First-principles data

Compound & Space group & Case & Theory & Remark & ⁶⁹Ga A-tensor eigenvalue of least magnitude [MHz] & ⁶⁹Ga A-tensor eigenvalue of intermediate magnitude [MHz] & Principal value of A(⁶⁹Ga) with the greatest magnitude [MHz] \\
\hline
beta-Ga₂O₃ & C2/m & Li(Ga)-Si(Ga) complex, charge +1, spin 1, on the Ga site with 4 O at a mean 1.84 Å and the Ga site with 4 O at a mean 1.84 Å, about C1 symmetry, nucleus: Ga with 6 O at 1.91 to 2.09 Å, 2.0 Å from the atom with the most spin & HSE & the isotropic part lacks core polarization & -37.1 & -37.4 & -38.2 \\
Ga1 N1 & - & Fe(Ga)-Nᵢ complex, charge 0, spin 2, about Cs symmetry, nucleus: Ga with 4 N at 1.92 to 1.93 Å, 3.34 Å from the atom with the most spin, mean of 2 alike & HSE & the isotropic part lacks core polarization & 8.66 & 8.99 & 12.4 \\